First-principles data

Task: estimate the PBE+D3(BJ) result for a substitutional cadmium impurity at the indium site in InOBr (Pmmn, #59) (1/8 substitution) (remark: doubtful: the moment doesn't fit the electron count, so bands are partly filled on this k-mesh).
Answer: net spin moment of the cell 0.501 μB and largest spin moment on one atom 0.048 μB

Task: estimate the DFT (PBE) result for the (100) surface plane of ThCr2Si2-type YIr2Si2 (film thickness 8.0 Å).
Answer: work function 4.4 eV

Task: estimate the PBE0@PBE result for BaPbSO5 (Cm, #8).
Answer: computed band gap 5.6 eV

Task: estimate the optB88-vdW result for the (11-20) surface of TiTaCAl (R3m) (9.2 Å film).
Answer: work function 3.9 eV